DFT results

According to DFT-r2SCAN, recoil-free γ-ray resonance absorption by neptunium-237 in triclinic Np5Sr5O19 [#1] has an average isomer shift relative to NpAl2 of -46 mm/s.
At the DFT-r2SCAN level, the 237Np Mössbauer spectrum of FrNp3O9 [P-1] shows an average isomer shift relative to NpAl2 of -51 mm/s.